DFT results

| Crystal | Symmetry | Method | Result | experiment |
|---|---|---|---|---|
| CuBaSF | P4/nmm | r2SCAN+rVV10 | crystal density 5.60 g cm⁻³; energy relative to competing phases -17 meV per atom; E_coh 4.90 eV/atom | - |
| GaInTe3 | Cc | r2SCAN+rVV10 | crystal density 5.59 g cm⁻³; energy relative to competing phases 3 meV per atom; E_coh 3.01 eV/atom | - |
| Ni2ErGe2 | I4/mmm | r2SCAN | crystal density 9.15 g cm⁻³; energy relative to competing phases -38 meV per atom; DOS at EF 0.60 per eV per atom | - |
| BeHg3Te4 | P-43m | r2SCAN+rVV10 | crystal density 7.44 g cm⁻³; energy relative to competing phases 28 meV per atom; E_coh 2.21 eV/atom | - |
| ScMg2Ni | Cmcm | r2SCAN | crystal density 3.34 g cm⁻³; energy relative to competing phases 62 meV per atom; E_coh 3.20 eV/atom; DOS at EF 0.71 per eV per atom | - |
| GaHo3O6 | Cmc21 | HSE06 | crystal density 8.44 g cm⁻³; energy relative to competing phases 5 meV per atom | - |
| AlB2-type CaSi2 | - | r2SCAN | crystal density 2.62 g cm⁻³; energy relative to competing phases 94 meV per atom; E_coh 4.14 eV/atom; DOS at EF 0.51 per eV per atom | CaSi2 (C12, R-3m): density = 2.5 g/cm³ |
| Ir5Nb | Cmmm | r2SCAN | crystal density 19.90 g cm⁻³; energy relative to competing phases 40 meV per atom; E_coh 7.43 eV/atom; DOS at EF 0.57 per eV per atom | - |
| Au3Te6Se4 | P-1 | r2SCAN+rVV10 | crystal density 7.73 g cm⁻³; energy relative to competing phases -53 meV per atom; E_coh 2.97 eV/atom; DOS at EF 0.28 per eV per atom | - |
| InNi2Pr2 | P4/mbm | r2SCAN | crystal density 7.76 g cm⁻³; energy relative to competing phases 25 meV per atom; DOS at EF 0.65 per eV per atom | - |
| Mg27PoSe26 | Fm-3m | r2SCAN | crystal density 4.31 g cm⁻³; energy relative to competing phases 24 meV per atom; E_coh 3.54 eV/atom | - |
| Li2NiSn3O8 | P4332 | r2SCAN | crystal density 5.61 g cm⁻³; energy relative to competing phases 2 meV per atom; E_coh 4.70 eV/atom | - |
| ZnMg2O3 | Cmc21 | r2SCAN | crystal density 3.80 g cm⁻³; energy relative to competing phases 73 meV per atom; E_coh 4.69 eV/atom | - |
| In5Bi3Se12 | Ia-3d | r2SCAN+rVV10 | crystal density 6.39 g cm⁻³; energy relative to competing phases 87 meV per atom; E_coh 3.16 eV/atom | - |
| PdF3 | P321 | r2SCAN | crystal density 4.77 g cm⁻³; energy relative to competing phases 69 meV per atom; E_coh 3.10 eV/atom; DOS at EF 0.23 per eV per atom | - |
| RhCu3 | I4/mmm | r2SCAN | crystal density 10.00 g cm⁻³; energy relative to competing phases 40 meV per atom; DOS at EF 0.51 per eV per atom | - |